WSrBa<sub>2</sub>O<sub>6</sub> in Fm-3m, cubic
functional: r2SCAN
density: 6.68 g/cm³
energy above competing phases: 23 meV/atom
cohesive energy: 6.06 eV/atom

CaBF<sub>5</sub> in I-4m2, tetragonal
functional: HSE06
calculated band gap: 9.10 eV

Ac<sub>3</sub>TlK<sub>2</sub>Se<sub>6</sub> in P-3m1, trigonal
functional: DD-r2SCANH with spin-orbit coupling
calculated band gap: 3.39 eV

VAgCl<sub>3</sub> in P6<sub>3</sub>/mmc, hexagonal
functional: r2SCAN+U+rVV10
magnetic moment: 0.00 μB/atom

YAgCs<sub>2</sub>Cl<sub>6</sub> in Fm-3m, cubic
functional: r2SCAN+rVV10
formation energy: -2.23 eV/atom

GaMnTi in P-62m, hexagonal
functional: r2SCAN
density: 6.22 g/cm³
cohesive energy: 3.98 eV/atom
states at Fermi level: 0.607 per eV per atom

Ti<sub>2</sub>Sr<sub>2</sub>BaN<sub>5</sub> in I4/mmm, tetragonal
functional: r2SCAN
formation energy: -1.31 eV/atom

FeCoCa<sub>2</sub>O<sub>6</sub> in P2<sub>1</sub>/c, monoclinic
functional: HSE06
band gap by HSE06: 0.57 eV